a free-standing (101) film of 6 cation layers cut from tetragonal (P42/nmc) ZrO2 (indexed on a 3.6 × 3.6 × 5.2 Å cell, bare, doped with 1 Ta for Zr and 1 N for O per 45 Å² cell, dopants in the outermost cation layer) was studied in r2SCAN on r2SCAN+rVV10 geometries (remark: not checked against measurements), where its Ta solution energy with monoclinic TaON as source and monoclinic ZrO2 as sink equals 0.367 eV per Ta and its doping-induced change in the vacuum level difference (dopant-side surface minus opposite surface) equals -0.10 eV. An O atom (bonded to 3 Ga at 1.85 to 2.09 Å) in amorphous-phase Ga2O3 (non-defective cell, melt-quench realization 6) was studied in r²SCAN (remark: such values missed their lab check; a learned potential made the glass), where its ¹⁷O quadrupolar coupling constant C_Q equals 5.95 MHz and its EFG asymmetry parameter η equals 0.28. the reaction Rh(CH2CHCHCH2)(Cp)* → Rh(CH2CHCCH2)(Cp)* + H* on Rh(211) precovered with 1.7 (Cp) per nm² (supercell area of 1.78 nm²) was studied in rev-vdW-DF2 (remark: this method missed its lab check on clean surfaces' barriers; the layer rearranges into a higher form than its reference, and a lower one may exist; the search may have missed a lower arrangement of the layer; it binds differently on the clean surface), where its transition-state energy relative to that on the clean surface, both referenced to the gas phase equals 0.75 eV. An O atom (bonded to 1 Ga and 2 Zn; 3.63 Å from the defect) at interstitial H (charge +1; as a hydroxyl; nearest metals Ga at 2.2 Å, Zn at 2.3 Å, Zn at 2.3 Å, Zn at 2.7 Å and Zn at 2.8 Å) in amorphous indium gallium zinc oxide with an atomic ratio of In:Ga:Zn = 1:3:6 was studied in r²SCAN (remark: not checked against measurements; a learned potential made the glass; includes a lasting rearrangement of the glass; without the cell's charged background, about 0.2 eV higher per unit of positive charge; with the core hole its sign may differ), where its initial-state O 1s core-level shift (CLS) from the mean O binding energy in the defect-free film equals 0.29 eV and its O 1s binding energy shift without final-state effects, relative to the same atom in the absence of the defect equals 0.16 eV. N on C's site next to a vacancy of C in 4H-SiC (P63mc) (on the hexagonal site of C and the quasi-cubic site of C, net spin 1 μB at charge +2 and 0 μB at charge +1) was studied in HISS (remark: the pair isn't bound at some charges; this method missed its lab check), where its transition level ε(+/2+) measured from the VBM equals 1.65 eV and its transition level ε(+/2+) measured down from the CBM equals 2.04 eV. A substitutional vanadium impurity at the Nb site in ferroelectric LiNbO3 (R3c, No. 161) was studied in HSE (remark: this charge state isn't settled), where its d_NN(V–O) at q = -4 equals 2.07 Å and its off-center distance of the V dopant, charge state -4 equals 0.17 Å. Within r2SCAN+rVV10, the band of the O-H stretch of hydrogen-bonded OH bonded to Si (the higher in wavenumber of 2 such; one mode per cell) at the reacting site after the step O-H* + SiMe3(OMe) → O-SiMe2(OMe)* + CH4 on OH-terminated α-cristobalite SiO2(101) with 4.9 single Si-OH groups per nm² (1.6 nm² surface cell) (remark: not checked against measurements; the product may have lower forms) is found to have a per-cell infrared absorption intensity for light polarized normal to the surface of 200 km/mol. An O atom (bonded to 3 Ga; 3.03 Å from the defect) at an O vacancy (charge 0; the missing O was bonded to 3 Ga; nearest metals Ga at 1.4 Å, Ga at 1.6 Å, Ga at 2.6 Å, Ga at 3.3 Å and Ga at 3.3 Å) in amorphous GaZnO_x (Ga/Zn = 5/1) was studied in r²SCAN (remark: not checked against measurements; a learned potential made the glass; includes a lasting rearrangement of the glass; with the core hole its sign may differ), where its initial-state O 1s core-level shift (CLS) from the mean O binding energy in the defect-free film equals 0.30 eV and its O 1s binding energy shift without final-state effects, relative to the same atom in the absence of the defect equals -0.21 eV. Within HSE, Ru_Al in alpha-Al2O3 (R-3c, No. 167) (charge -2, spin 1/2, about C1 symmetry, nucleus: Ru with 6 O at 2.10 to 2.30 Å, part of the defect and with the most spin) (remark: not checked against measurements; this charge is never the stable one) is found to have an e²Qq/h for ¹⁰¹Ru of -156 MHz and an EFG asymmetry parameter η of 0.06. Within HSE, Y-W co-doped m-HfO2 (P21/c), 6.25 cat% Y and 3.12 cat% W (unstressed, disorder represented by a single Hf29Y2WO64 quasirandom cell) (remark: not checked against measurements) is found to have a short lattice constant of the pseudocubic cell of 5.141 Å, a median of the three pseudocubic lattice parameters of 5.183 Å and a longest pseudocubic lattice constant of 5.318 Å. the reaction CH3CHCHC* → CH2CHCHC* + H* on Al/Cu-terminated η2-CuAl(001) (axes b < c < a) was studied in RPBE//rev-vdW-DF2, where its intrinsic activation energy of the surface step, from the adsorbed reactant equals 1.06 eV. Within r2SCAN+rVV10//rev-vdW-DF2, SiCl4 adsorbed on Si-terminated CoSi2(111) with 16.1 × 10¹⁴ atoms/cm² of predeposited Si (supercell area of 1.12 nm²) (remark: the same calculation in rev-vdW-DF2 missed its lab check on clean surfaces) is found to have a surface binding energy of the adsorbate, E_b (negative if bound) of -0.38 eV and a ΔΔE_ads vs. clean surface (positive = weaker binding) of 0.03 eV. Within r²SCAN, Cl substituting for Si at the metastable form of the coincidence interface of C54 TiSi2(001) with N-terminated TiN(111) (in place of Si, 1.4 Å from the interface plane, 1.38 nm² per solute atom, 7:19 surface-cell supercell match, 4.2° in-plane twist, strain of -3.1% and -3.6% applied to TiN, a < b < c) (remark: not checked against measurements; an idealized interface, with no sites tried inside the TiN; the clean interface may be only metastable) is found to have an E_seg relative to a substitutional site in bulk TiSi2 (negative if bound) of -0.80 eV. a bilayer of GaSe-type Ga2SSe (S-Ga-Ga-Se from the bottom) on H-MoTe2 midway between AbA BccB and AbA CaaC stacking (stacking written from the bottom layer up, anion sites capitalized, lattice mismatch fully accommodated by strain) was studied in r2SCAN+rVV10 (remark: not checked against measurements), where its energy relative to AbA BccB stacking equals 19.55 meV per unit cell, its d_int (distance between the layers' facing atomic planes) equals 3.513 Å and its potential step ΔV (upper minus lower vacuum) equals 249.7 mV. A C atom (in C3H7O; bonded to 3 H and C; one of 2 alike) of reacted acetone (turned into C3H7O (with H from the slab, on Si)) on Si(111) slab with every first-layer Si singly terminated by H (at a coverage of 0.87/nm²) was studied in r2SCAN on r2SCAN+rVV10 geometries (remark: other products may be lower), where its ground-state QTAIM charge of C equals 0.01 e, its Bader charge on core-ionised C, counting the hole's positive charge equals -1.09 e and its change in adsorbate Bader electron population from the ground state to the core-hole state (overestimates electron transfer) equals 0.11. outward F diffusion at the mixed Ru/Si-terminated (110) surface of CsCl-type RuSi (θ_F = 1.4 nm⁻², IS: lowest subsurface minimum at depth ≤ 2.15 Å, FS: lowest on-surface minimum) was studied in BEEF-vdW on rescaled rev-vdW-DF2 geometries (remark: not checked against measurements; the shallow and deep sites lie at nearly one depth; a host atom moved far off its site; metastable, as a structure with a displaced host atom lies lower; the saddle leads to a state with a displaced host atom), where its overall activation energy (no ZPE) equals 0.04 eV. The V_O–H_i center in HfZrO4 (Pc, No. 7) (2Hf+1Zr-coordinated O site (mean 2.11 Å), net spin polarization 0 μB in the +3 charge state and 1 μB in the +2 charge state) was studied in HSE (remark: one charge is never the lowest (negative U); the pair isn't bound at some charges; such values missed their lab check), where its structural relaxation energy of the q = +3 state from the atomic positions of the q = +2 state equals 1.19 eV, its HR factor, q = +3, starting at the q = +2 geometry equals 40, its effective harmonic phonon energy of the q = +3 potential energy curve in the +3/+2 configuration coordinate diagram equals 25 meV, its structural relaxation energy of the q = +2 state from the atomic positions of the q = +3 state equals 1.17 eV, its HR factor, q = +2, starting at the q = +3 geometry equals 39 and its effective harmonic phonon energy of the q = +2 potential energy curve in the +3/+2 configuration coordinate diagram equals 25 meV. Within LDA on r2SCAN+rVV10 geometries, a substrate-free ZrO2 film with a thickness of 6 cation layers, cut parallel to the (001) plane of the polar Pca21 crystal (P ∥ c, 1×2 lateral cell, 2 OH⁻ on the positive end and 2 H⁺ on the negative end, 1 Zr replaced by Al and 1 O replaced by F per 53 Å² cell, dopants in cation layer 1 counted from the negative face) (remark: not checked against measurements; sensitive to the arrangement of H) is found to have a vacuum-level offset of the doped film minus that of the undoped film (positively polarized surface relative to negatively polarized surface) of -0.98 eV. A Zn atom (bonded to 4 O at 1.92 to 2.09 Å) in amorphous GaZnO_x (Ga/Zn = 2/1) (non-defective cell, melt-quench realization 3) was studied in r²SCAN (remark: such values missed their lab check; a learned potential made the glass), where its ⁶⁷Zn NMR quadrupolar coupling parameter C_Q equals -15.1 MHz and its EFG asymmetry parameter η equals 0.53. Within ωB97M-V/SMD//B3LYP-D4, the aqueous cleavage of the Si-Ge bond of Si(GeH3)(SiH3)(OH)-GeH3 (a cluster model of SiGe) by HF2⁻ (3 further explicit waters, etchant at 1 mol/L, associative path) (remark: this method missed its lab check; the change with temperature is unreliable; ωB97M-V's barriers for Ge and SiGe are far above those from measured etch rates) is found to have a maximum Gibbs energy rise from the reactants or any minimum to a later transition state at 80 °C of 67.7 kJ mol⁻¹ and a log10(k_Eyring/s⁻¹) per bond at 80 °C with 1 mol/L etchant of 2.9. The etch reaction CoO(s) + 2 Hacnac(g) → Co(acnac)2(g) + H2O(g) (acnac = 4-iminopent-2-en-2-olate) of bulk CoO (Fm-3m) was studied in HSE06-D3(BJ)//r2SCAN+rVV10 (remark: only r2SCAN+rVV10 has a lab check's verdict; another spin state is close in energy), where its overall reaction energy per atom removed equals 0.38 eV. Within ωB97X-D3(BJ), the transition state of the gas-phase protolysis NbH3Cp2 + CH3OH → NbH2(CH3O)Cp2 + H2 (S = 0 pathway) is found to have an incipient H–H bond length of 0.87 Å and a Mayer bond order for the newly forming hydrogen–hydrogen bond of 0.58. Within PBE0-D3(BJ)/SMD//B3LYP-D4 with no outer waters, CHO2⁻ binding to [Ce(H2O)8]³⁺ in water (giving [Ce(CHO2)(H2O)7]²⁺ + H2O) (ligand, in any protonation state: formate) (remark: the same calculation in ωB97M-V/SMD missed its lab check; the method's mean absolute error on like measurements is 10.0 log units) is found to have a log₁₀ K_bind (25 °C) of 6.1. the gas-phase MoF5 + BCl3 ligand-exchange product complex before dissociation into MoClF4 and BCl2F (spin-1/2 state) was studied in ωB97X-D3(BJ), where its interatomic distance R(Mo-F) for the bond cleaved during the reaction equals 2.46 Å, its molybdenum-fluorine bond order from Mayer analysis for the bond that the reaction breaks equals 0.14, its interatomic distance R(B-Cl) for the bond cleaved during the reaction equals 3.16 Å, its boron-chlorine bond order from Mayer analysis for the bond that the reaction breaks equals 0.04, its r(Mo–Cl) for the bond made in the reaction equals 2.30 Å and its Mayer bond order for the molybdenum–chlorine bond established in the course of the reaction equals 1.07. Al on La's site in hexagonal La2O3 (P-3m1) (charge +1, C1 but nearly Cs symmetry, local vibrational mode: the 4th highest of 4) was studied in r²SCAN (remark: its lab check passed, but had no case like this), where its harmonic frequency equals 611 cm-1. An ordered monolayer of the phosphonic acid C12H24F3O3P (R-PO(OH)2 → RPO3H* + ½ H2, R = 12,12,12-trifluorododecyl) on bare Cu(100) (3.16 molecules per nm², 1 per cell) was studied in rev-vdW-DF2, where its count of tail torsion angles in the gauche state equals 0 per cell, its average number of molecule–surface bonds equals 3 per molecule and its bond length ⟨r(O_mol–Cu_surf)⟩ equals 2.09 Å. Within HSE06 on r2SCAN geometries, an O atom (bonded to 4 In; 3.49 Å from the defect) at an O vacancy (charge +2; the missing O was bonded to 2 In and 2 Zn; nearest metals Zn at 2.2 Å, In at 2.5 Å, Zn at 2.6 Å, In at 2.7 Å and Zn at 3.6 Å) in amorphous indium gallium zinc oxide with an atomic ratio of In:Ga:Zn = 3:1:1 (remark: such values missed their lab check; a learned potential made the glass) is found to have a ¹⁷O quadrupolar coupling constant C_Q of 3.68 MHz. An N atom (bonded to 2 C and Hf, and to Hf of the surface) of intact adsorbed HfCp(NMe2)3 on HfO2 (amorphous, 6.7 surface OH per nm²) (at a coverage of 0.84/nm²) was studied in r2SCAN ΔSCF on r2SCAN+rVV10 geometries (remark: not checked against measurements; one small patch, and a learned potential made the glass; at best metastable, as a reacted form is lower; a bond of the surface opens), where its core-level N 1s binding-energy shift relative to N bonded to 2 C and Hf in gaseous HfCp(NMe2)3, a mean over 3 such atoms equals -0.13 eV, its initial state contribution to the N 1s XPS shift relative to N bonded to 2 C and Hf in HfCp(NMe2)3 vapour, mean of 3 such atoms equals 0.74 eV and its core-hole screening contribution to the nitrogen 1s shift relative to N bonded to 2 C and Hf in gaseous HfCp(NMe2)3, mean of 3 such atoms equals -0.87 eV. W on the Hf site with a neighbouring S vacancy in a free-standing 1T-HfS2 monolayer was studied in HSE (remark: such values missed their lab check), where its transition level ε(+/2+) measured from the VBM equals 0.81 eV, its transition level ε(+/2+) measured down from the CBM equals 1.38 eV, its Fermi-level position of the +2/+1 charge-state transition, with the vacuum level as zero equals -6.25 eV, its transition level ε(0/+) measured from the VBM equals 1.75 eV, its transition level ε(0/+) measured down from the CBM equals 0.43 eV and its Fermi-level position of the +1/0 charge-state transition, with the vacuum level as zero equals -5.31 eV. Within LDA, wurtzite Zn0.67Mg0.33O with La on 8.33% of the cation sites and compensating vacancies on 4.17% of the cation sites (stress-free, one quasi-random Zn26Mg16La4O48 cell, uniform polarization reversal through the layered hexagonal structure) (remark: the same calculation in r2SCAN+rVV10 missed its lab check; includes an atom's hop to another site; real films switch at far lower fields) is found to have an ideal coercive field from the steepest point of the switching energy profile, forward of 13.7 MV/cm and an intrinsic coercive field for backward switching, from the steepest slope of the energy path of 15.7 MV/cm. Within r2SCAN+rVV10, polar orthorhombic (Pca21) ZrO2 with Nd on 6.25% of the cation sites and compensating vacancies on 1.56% of the O sites ((111) film at +2% biaxial strain, one quasi-random Zr30Nd2O63 cell) (remark: not checked against measurements) is found to have a cell length a of 5.335 Å, a lattice constant b of 5.126 Å and a cell parameter c of 5.153 Å. Mg on Al's site next to Zn on Al's site in wurtzite AlN (P63mc) (charge 0, spin 1, about Cs symmetry, nucleus: N with 2 Al at 1.88 Å, 1 Mg at 2.06 Å and 1 Zn at 2.06 Å, with the most spin) was studied in DD-PBE0 on HSE06 geometries, where its isotropic part of the nitrogen-14 hyperfine tensor equals 7.21 MHz, its ¹⁴N anisotropic hyperfine constant b (A∥ = a + 2b) equals 13.8 MHz, its ¹⁴N nuclear quadrupole coupling constant equals 5.42 MHz and its atomic spin population (Voronoi partitioning) equals 0.651 electrons.